Calculated properties

At the optB88-vdW on rev-vdW-DF2 geometries level, an ordered monolayer of the phosphonic acid C12H24F3O3P (R-PO(OH)2 → RPO3H* + H*, R = 12,12,12-trifluorododecyl, H* on a surface anion) on clean (0001) facet of α-phase Al$_2$O$_3$ (coverage 2.56 molecules nm⁻², 1 per surface cell) (remark: this kind of calculation missed its lab check; such changes were mostly too negative; protons moved, so the layer isn't quite the equation's product; includes a rearrangement of the surface) shows a change in work function on coating (the step in the vacuum level, with no band bending) of 0.35 eV.